| formula | symmetry | case | method | remark | result |
|---|---|---|---|---|---|
| the gas-phase dissociation WO2(NMe2) → WO(NMe2) + O | - | - | CCSD(T)//ωB97X-D3(BJ) | not checked against measurements | bond strength (BDE, 0 K) 7.56 eV |
| the gas-phase dissociative ionization e⁻ + In(allyl) → In + allyl⁺ + 2 e⁻ | - | - | r2SCAN-D4//ωB97X-D3(BJ) | not checked against measurements; a structure keeps a stray imaginary mode | thermodynamic threshold energy at 0 K 10.11 eV |
| restructured clean β-Ga2O3(010) after a surface uptake of 2.9 HCl nm⁻² | - | 1.37 nm² supercell | r2SCAN+rVV10 | - | mean Bader charge before modification of surface Ga bonded to 1 Cl of the added atoms 1.90 e; mean Bader charge of surface Ga bonded to 1 added Cl, after modification 1.92 e; mean Ga–O back-bond length before modification, for back bonds that stay intact, surface Ga bonded to 1 of the added Cl 1.875 Å; mean bond distance from surface Ga carrying 1 added Cl to its back-bonded O neighbors, intact bonds, after modification 1.972 Å |
| α-cristobalite SiO2 (101) with silanol number α_OH = 4.9 nm⁻² (single silanols) | - | C atom (in C12H33N4Ti; bonded to 2 H, N and C; C-N 1.46 Å, C-C 1.53 Å; one of 3 alike) of reacted Ti(NEtMe)4 (turned into C12H33N4Ti (with H from the slab, on O)), θ = 0.61 nm⁻² | HSE06 ΔSCF on r2SCAN+rVV10 geometries | not checked against measurements; other products may be lower | core-level C 1s binding-energy shift (relative to C bonded to 2 H, N and C in gaseous Ti(NEtMe)4) 0.02 eV |
| bare (111) face of copper | - | reaction [C2H3O2]* + HfI4 → I* + [C2H3O2]HfI3* at a full inhibitor layer of acetic acid (bound by AcOH → C2H3O2* + ½ H2; 6.7 per nm²), less one molecule per cell,, 10 Pa gas pressure, 1.48 nm² cell | transition-state theory on optB88-vdW//r2SCAN+rVV10 | not checked against measurements; from a constrained structure, not a true saddle; the top may be a constrained point on the way into the layer; with estimated vibrations | log10 of the forward rate constant from the adsorbed state (s⁻¹) at 250 °C 5.4 |
| Si27C18O45H54 model of organosilicate glass (SiCOH) with a methyl-to-silicon ratio of 2:3 | - | reaction Si-CH3 + H2S → Si-SH + CH4 of one molecule with one Si-CH3 bond, one site picked for a low-lying TS, d(Si–C) = 1.84 Å, attacked Si bound to 3 O + 1 C, leaving C to 3 H + 1 Si, ∠Si–C–X = 109°, 112°, 112° | transition-state theory on r2SCAN+rVV10 | not checked against measurements; the glass is a bond-switching model; may be several orders of magnitude too high; no tunnelling or back reaction | common logarithm of the rate constant in s⁻¹ at T = 25 °C, given a molecule neighboring the bond -26.0; reaction rate per bond at 25 °C in equilibrium with a gas reservoir at 1 bar (log10 of the value in s⁻¹) -29.5 |
| gas-phase dissociation Al(EtCp)Me2 → Al(EtCp)Me + CH3 | - | - | r2SCAN-D4//ωB97X-D3(BJ) | not checked against measurements | bond strength (BDE, 0 K) 3.02 eV |
| amorphous In-Ga oxide (In:Ga = 1:1) | - | O atom (bonded to 1 In and 2 Ga; 3.01 Å from the defect) at interstitial H (charge +1; as a hydroxyl; nearest metals In at 2.7 Å, In at 2.7 Å, In at 2.7 Å, Ga at 3.0 Å and In at 3.3 Å) | HSE06 on r2SCAN geometries | such values missed their lab check; a learned potential made the glass | ¹⁷O quadrupole coupling constant (C_Q) 4.86 MHz |
| polar Pca2_1 ZrO2(001) slab between the (0001) faces of two rhenium electrodes shorted together | - | 8-cation-layer monodomain film, sharp interfaces, hcp Re electrodes strained to the film lattice, P referenced to cubic fluorite | RPBE on r2SCAN+rVV10 geometries | the same calculation in r2SCAN+rVV10 missed its lab check; the electrode is strained by up to 6.0%; includes any change in the interface's bonding | n-type Schottky barrier for P away from the electrode relative to P toward it -0.55 eV |
| tantalum carbide | Fm-3m | random distribution of Mo on the Ta sublattice, 2.9 defects per 100 lattice sites, i.e. 6% of the Ta sublattice | GGA-PBEsol | - | ρ 14.3 g/cm³; ΔV/V_0 vs. the defect-free crystal with equal site count (uncertainty ≥ 0.5 percentage points) -0.3 % |
| gallium arsenide | - | hydrogen at an interstitial site (H_i), charge +1, atom: As with 1 H at 1.53 Å and 3 Ga at 2.47 Å, 1.5 Å from the defect | r²SCAN | - | ground-state q_Bader(As) -0.22 e; change in As Bader charge relative to the perfect crystal 0.45 e |
| amorphous mixed oxide of indium, gallium and zinc in the atomic proportions 10:1:1 | - | In atom (bonded to 4 O; to 6 O without the defect; 2.49 Å from the defect) at interstitial H (charge -1; as a hydroxyl; nearest metals In at 2.4 Å, In at 2.5 Å, In at 2.6 Å, In at 2.7 Å and In at 2.9 Å) | r²SCAN | not checked against measurements; a learned potential made the glass; the structure isn't a minimum in HSE06; it may ionize in a larger cell; metals trap two of the electrons, and in HSE06 such forms are almost never as stable as charge +1; includes a lasting rearrangement of the glass; without the cell's charged background, about 0.2 eV higher per unit of positive charge; with the core hole its sign may differ | initial-state In 1s binding energy relative to the average for indium in the defect-free film 0.25 eV; change in the atom's initial-state In 1s binding energy on introducing the defect 0.48 eV |
| F–Si bond scission of SiF* to F* + Si* over Ru(0001) | - | - | rev-vdW-DF2 | not checked against measurements | surface reaction energy ΔE, each adsorbate in its own cell 1.26 eV |
| aqueous Si-N scission with HF2⁻ as the etching species (Si(NH2)3-N(CH3)SiH3 cluster for SiCN) | - | extra explicit waters: 3, etchant: 1 M, mechanism: associative | PBE0-D3(BJ)/SMD//B3LYP-D4 | this method missed its lab check; the change with temperature is unreliable; probably overstates the barrier, as another protonated group would leave first; ωB97M-V's Si-N barriers are far below those from measured etch rates | log10 of the per-bond transition state theory rate in s⁻¹ at 80 °C in 1 M etchant 4.0 |
| amorphous HfO2 with 6.7×10¹⁴ OH/cm² | - | reaction O-H* + Hf(NEtMe)4 → O-Hf(NEtMe)3* + HNEtMe (Hf(NEtMe)4 = tetrakis(ethylmethylamido)hafnium) at a full inhibitor layer of (dimethylamino)trimethylsilane (bound by SiMe3(NMe2) + H* → SiC3H9* + C2H7N; 2.5 per nm²), 10 Pa gas pressure, 1.19 nm² cell | transition-state theory on optB88-vdW//r2SCAN+rVV10 | not checked against measurements; a surface atom is drawn up, over an unknown barrier; from a constrained structure, not a true saddle; one patch of a glass that a learned potential made; the top may be a constrained point on the way into the layer; with estimated vibrations | Arrhenius E_a of the reaction from the adsorbed state at 250 °C 1.47 eV; log10 of the forward rate constant from the adsorbed state (s⁻¹) at 250 °C -4.8; log10 of the backward rate constant (s⁻¹) at 250 °C 3.1; log10 of the reactive uptake coefficient at 250 °C -13.7 |
| unsupported 8-cation-layer (101) slab cleaved from ferroelectric o-Hf0.5Zr0.5O2 (Pca21) | - | P ∥ c, alternating Hf/Zr planes, 3 H2O(ads) per face and 1 H⁺ moved (P+ face → P− face) per 37 Å² | r2SCAN+rVV10 | not checked against measurements | average bond length d_avg in cation layer 1 counted from the face on the positive side of the polarization 2.104 Å; average bond length d_avg in cation layer 2 counted from the face on the positive side of the polarization 2.167 Å; average bond length d_avg in cation layer 3 counted from the face on the positive side of the polarization 2.139 Å; average bond length d_avg in cation layer 4 counted from the face on the positive side of the polarization 2.141 Å; average bond length d_avg in cation layer 5 counted from the face on the positive side of the polarization 2.141 Å; average bond length d_avg in cation layer 6 counted from the face on the positive side of the polarization 2.140 Å |
| Zn-Zr co-doped wurtzite Al0.75Sc0.25N with 4.17% Zn and 4.17% Zr on the cation sites | - | 0 GPa, Al32Sc12Zr2Zn2N48 quasirandom supercell, single configuration | r2SCAN+rVV10 | - | average Born effective charge of Zn perpendicular to the c axis 1.82 e; average Born effective charge of Zn along the c axis 1.87 e; average Born effective charge of N perpendicular to the c axis -2.75 e; average Born effective charge of N along the c axis -2.92 e |
| charge-compensated Co-doped HfO2, space group Pbcn (No. 60), 6.25% cation-site doping, 3.12% of O sites vacant | - | 0 GPa, Hf30Co2O62 quasirandom supercell, single configuration | GGA-PBEsol | not checked against measurements | shortest axis of the pseudocubic unit cell 4.898 Å; intermediate pseudo-cubic cell parameter 5.201 Å; pseudocubic long-axis length 5.703 Å |
| an isolated pair of neutral Si and Xe atoms | - | lowest electronic state found, relative to the separate atoms | scalar-relativistic Hartree-Fock | not checked against measurements | interatomic potential at 0.6 Å 850.3 eV; interatomic potential at 0.7 Å 521.5 eV; interatomic potential at 0.8 Å 327.8 eV; interatomic potential at 0.9 Å 216.1 eV; interatomic potential at 1 Å 148.8 eV; interatomic potential at 1.1 Å 105.4 eV |
| Ta | Im-3m | free-standing 0.67 nm thick (111) film, 7 atomic layers, 300 K, current along [10-1] | PBEsol + non-self-consistent spin-orbit coupling on rescaled r2SCAN geometries | not checked against measurements; functionals differ widely on its moments | ballistic Landauer conductance per unit width at μ − E_F = -0.2 eV 6.40 G₀/nm; ballistic Landauer conductance per unit width at μ − E_F = -0.1 eV 6.49 G₀/nm; ballistic Landauer conductance per unit width at μ − E_F = +0.1 eV 5.03 G₀/nm; ballistic Landauer conductance per unit width at μ − E_F = +0.2 eV 4.52 G₀/nm |
| amorphous In-Zn oxide (In:Zn = 1:5) | - | O atom (bonded to 2 In and 2 Zn at 2.01 to 2.27 Å), defect-free, quenched sample 1 | r2SCAN with semicore states | such values missed their lab check; a learned potential made the glass | ¹⁷O quadrupole coupling constant (C_Q) -2.80 MHz |
| rutile germanium dioxide | - | substitutional carbon impurity at the oxygen site (C_O), neutral charge state | HSE | - | on-site force constant of C along the softest direction 10.1 eV/Å²; intermediate principal on-site spring constant k_mid of carbon 22.6 eV/Å²; on-site IFC of C (stiffest axis) 35.5 eV/Å² |
| non-crystalline Hf2Si2O5N2 | - | reaction Hf-N + H2O → Hf-OH + H-N of one molecule with one Hf-N bond, at a typical bond of length 2.12 Å, where the Hf under attack has 3 O and 2 N neighbors and the departing N has 1 Si and 2 Hf, at 99° and 135° to the bond | transition-state theory on r2SCAN+rVV10 | not checked against measurements; a learned potential made the glass; the search is unsure in glasses with a metal; the attacked bond doesn't fully break; no tunnelling or back reaction | common logarithm of the rate constant in s⁻¹ at T = 400 °C, given a molecule neighboring the bond 10.9; reaction rate per bond at 400 °C in equilibrium with a gas reservoir at 1 bar (log10 of the value in s⁻¹) 0.0; common logarithm of the rate constant in s⁻¹ at T = 900 °C, given a molecule neighboring the bond 12.0; reaction rate per bond at 900 °C in equilibrium with a gas reservoir at 1 bar (log10 of the value in s⁻¹) 2.1 |
| NiAl (CsCl structure) Σ3 (112)[1-10] STGB containing Mo substituted for Al | - | with 2.49 solute atoms per square nanometre | r²SCAN | - | nearest-neighbor Mo-Ni distance (shortest) 2.48 Å; nearest-neighbor Mo-Al distance (shortest) 2.55 Å; q_Bader(Mo solute) 0.06 e; normal expansion relative to the clean grain boundary 0.06 Å |